Calculated properties

At the hybrid DFT (HSE06) level, Tl4SnSe3S [Cc] shows a computed least direct gap of 1.85 eV. According to the learned potential PET-OMat, at its own relaxed structure and not DFT's, Tm5CuAl2 [I4/mcm] has a volume in a learned potential, at its own relaxed structure of 24.36 Å³ per atom, a formation energy in a learned potential, at its own relaxed structures of -0.235 eV per atom and an energy above rivals in a learned potential, at its own relaxed structures of 63 meV per atom. At the r2SCAN+U level, Ba2CoNbO6 [P4/mbm] shows an energy of formation of -2.77 eV per atom. At the hybrid DFT (HSE06) level, Cs5S2Cl [Pna21] shows a computed least direct gap of 2.79 eV. At the DFT (r2SCAN) level, NaPtGe [P2_13] shows an energy of formation of -0.40 eV per atom. At the r2SCAN+U level, Li5Fe3O8 [F222] shows a density of 3.96 g/cm³, an energy above competing phases of 21 meV/atom and a states at Fermi level of 0.08 per eV per atom. According to DFT (r2SCAN), Rb2K4O3 [I4/mmm] has a density of 3.03 g/cm³, an energy above competing phases of 8 meV/atom and a cohesive energy of 2.61 eV/atom. At the r2SCAN+U level, orthorhombic BiMnO3 shows a volume of 12.2 Å³ per atom. According to r2SCAN+rVV10, HgCdAsI [P2/m] has a volume of 33.0 Å³ per atom. At the DFT (r2SCAN) level, Li3FeF6 [C2/m] shows an energy of formation of -2.92 eV per atom. At the hybrid DFT (HSE06) level, KVMoF6 [F-43m] shows a computed band gap of 3.67 eV. According to DFT (r2SCAN), CaRhF7 [P2_1] has a computed least direct gap of 0.33 eV. At the DD-r2SCANH with spin-orbit coupling level, RbAuF4 [P4/mbm] shows an excess of the least direct gap over the band gap by DD-r2SCANH of 0.05 eV. At the DFT (PBE) level, Cs2GeP2 [Ibam] shows an energy of formation of -0.41 eV per atom. At the hybrid DFT (HSE06) level, RbIn4I5 [P4/mmm] shows a computed least direct gap of 2.10 eV. At the DFT (r2SCAN) level, Na7Cu2F11 [P-1] shows a net moment of 0.00 μB per atom. At the r2SCAN+rVV10 level, LiDyS2 [P6_3mc] shows an energy of formation of -2.12 eV per atom. According to hybrid DFT (HSE06), LiGdW2O8 [P2/c] has an energy of formation of -2.54 eV per atom. At the r2SCAN+rVV10 level, CaS·2H2O [P4mm] shows a volume of 10.2 Å³ per atom. At the the Bethe-Salpeter equation (on r2SCAN's bands, from HSE06's gap) level, Mg3As2Cl12 [P3] (gap: HSE06) shows a photon energy of the first bright exciton (counted from HSE06's gap) of 3.62 eV. When CoPS (pyrite-type derivative, tetragonal) is measured, the density is 5.08 g/cm³ (298 K, X-ray density). At the DFT (PBE) level, pyrite-type CoPS shows a density of 5.10 g/cm³ and a cohesive energy of 4.43 eV/atom. According to DFT (LDA), Co2Si3 [P-4c2] has a volume of 11.6 Å³ per atom. According to DFT (r2SCAN), TlCr3S5 [C2/m] has a net moment of 0.00 μB per atom. At the DFT (r2SCAN) level, MnSiN2 [Pna2_1] shows a largest altermagnetic splitting of 0.15 eV, a mean altermagnetic splitting of 0.024 eV and a lead of the best altermagnetic order over the best other of 35.9 meV per magnetic atom. At the hybrid DFT (HSE06) level, Hg8Br3Cl [Cm] shows a computed band gap of 1.64 eV. According to DFT (r2SCAN), Cs3ZnF5 [P-43m] has a net moment of 0.00 μB per atom. According to DFT (r2SCAN), RbPaS3 [Pm-3m] has a bulk modulus of 67 GPa, a shear modulus of 34 GPa and a Young's modulus of 87 GPa. At the vdW-DF3-opt2 level, Bi3IrS6 [R3] shows a net moment of 0.00 μB per atom. At the DFT (r2SCAN) level, IrB2 [P6_3/mmc] shows a volume of 9.5 Å³ per atom. At the DFT (r2SCAN) level, BiCdO2I [I4mm] shows a net moment of 0.00 μB per atom. According to DFT (PBE), MnVOF4 [Cc] has a volume of 13.2 Å³ per atom. At the DFT (r2SCAN) level, Na2MgF4 [Pbam] shows a density of 2.97 g/cm³, an energy above competing phases of 12 meV/atom and a cohesive energy of 4.39 eV/atom.